Calculated properties

RuSi [Pm-3m], Rh migration by the vacancy mechanism, on Ru's site, paired with a vacancy of Ru, rich limits set by the pure elements or spontaneous vacancies, ignoring other compounds by optB86b-vdW on r²SCAN geometries (remark: the same calculation in r2SCAN missed its lab check; an upper bound; sensitive to the numerical settings; diffusion in real samples may be far faster) => Ea for diffusion, equilibrium cv, Ru-rich 4.96 eV, Ea for diffusion, equilibrium cv, Si-rich 4.36 eV
monoclinic HfO2(010) between Mo(110) electrodes, Hf atom (bonded to 6 O at 2.08 to 2.38 Å; 3.9 Å from the defect's centre; 2.8 Å into the monoclinic HfO2(010) from the electrode's outer plane) at H on O's site (1.8 Å into the monoclinic HfO2(010) from the electrode's outer plane) in a stack by LAK ΔSCF on r²SCAN geometries (remark: atoms' shifts narrowly missed their lab check; one small model of the interface; atoms move off their sites; without the defect, a final state screened by an electron from the metal, up to 1 eV under the poorly screened one; a final state screened by an electron from the metal, up to 1 eV under the poorly screened one; the frozen core made Hf's shifts 21% too large in test molecules) => change in the same atom's Hf 4f binding energy on introducing the defect -0.49 eV
SiO₂/Al₀.₂₅Ga₀.₇₅N structure with polar interfaces, Ga atom (bonded to 3 N at 1.93 to 2.00 Å and 1 O at 2.10 Å; 0.0 Å from the defect's centre; 0.7 Å into the Al0.25Ga0.75N from the interface at the metal face (0001) of Al0.25Ga0.75N) at a Ga dangling bond (backed by three N) (charge +1; 0.7 Å into the Al0.25Ga0.75N from the interface at the metal face (0001) of Al0.25Ga0.75N) in a stack by r²SCAN ΔSCF on HSE06 geometries (remark: atoms' shifts narrowly missed their lab check; one small model of the interface) => change in the same atom's Ga 2p binding energy on introducing the defect 1.51 eV
rutile (titanium dioxide), Re atom occupying a Ti lattice site (Re_Ti), net spin moment: 1 μB for charge +2, 2 μB for charge +1, metastable defect configuration for charge +1 by HISS (remark: depends on the cell's size; the host also self-traps holes; such values missed their lab check) => vertical emission energy for radiative hole capture at charge state +1 1.48 eV, vertical optical ionization energy, hole to the valence band, initial charge state +2 3.45 eV
isolated Hf adatom on single-layer MoS₂ by transition-state theory on PBEsol (remark: the same calculation in r2SCAN+rVV10 missed its lab check on barriers; the adatom is metastable, as it's lower once it enters or rearranges the surface; assumes that the spin changes freely along the path; the prefactor is assumed, and may be tenfold off) => jump rate per path in the next-easiest direction after the easiest at 25 °C 320 s⁻¹, jump rate per path in the next-easiest direction after the easiest at 100 °C 46000 s⁻¹, jump rate per path in the next-easiest direction after the easiest at 250 °C 1.5e+07 s⁻¹, jump rate per path in the next-easiest direction after the easiest at 400 °C 3.9e+08 s⁻¹
β-Si₃N₄(0001) functionalized with 6.0 NH₂ and 6.0 NH per square nanometer, reaction N-H* + SiMe(OMe)3 → N-SiMe(OMe)2* + MeOH (first ligand exchange), simulation cell of area 1.50 nm² by r²SCAN+rVV10 => E_HOMO (slab, vs. vacuum, before reaction) -4.24 eV, energy of the slab's lowest unoccupied state relative to the vacuum level before reaction -0.54 eV, transition-state shift in the cell's outward dipole with respect to the surface before the reaction step -0.13 e Å
ligand loss from Al(N(CH₃)₂)2Cl* to give Al(N(CH₃)₂)Cl* and N(CH₃)₂* on aluminum/ruthenium-terminated RuAl(110) by RPBE//rev-vdW-DF2 => activation energy from the adsorbed reactant 0.74 eV, ETS − E(gas-phase reactant) -0.40 eV
AlI3 adsorbed on Al-terminated Al3Ta(110) precovered with 17.9 Ta per nm², 1.4 nm² cell by rev-vdW-DF2 (remark: this method missed its lab check on clean surfaces; an adsorbed state may be short-lived; it may split as it lands) => Ead (negative = bound) -4.26 eV, change in adsorption energy relative to the clean surface (positive = weaker binding) -1.59 eV